r2SCAN run on Sc4C2As (Cmcm) (remark: metallic, and in good metals electrons carry most of the heat) finished: bulk/shear modulus ratio = 1.49, longitudinal wave speed cL = 7.49 km s⁻¹, shear-wave speed cs = 4.46 km s⁻¹, average speed of sound = 4.94 km s⁻¹, ΘD = 582 K, minimal lattice thermal conductivity (k_min) = 1.4 W m⁻¹ K⁻¹
r2SCAN run on Sc6GeSe3S2 (C2/m) finished: mean Bader effective charge QB of Sc = 1.62 e, mean Bader effective charge QB of Ge = -2.03 e, mean Bader effective charge QB of Se = -1.46 e, mean Bader effective charge QB of S = -1.65 e